Computed values

orthorhombic FeGa2S5 (space group Pmn21, no. 31) / r2SCAN+rVV10 / formation enthalpy -0.68 eV per atom
ilmenite-type NiMnO3 / r2SCAN+U / maximum atomic magnetic moment μ_max 2.57 μ_B / saturation magnetization 0.25 T / FM stabilisation energy against the most favourable competing order -62.1 meV per magnetic atom [experiment: ordered moment 2.2 μB (for Mn, neutron diffraction), saturation magnetisation 0.126 T (ilmenite, 298 K)]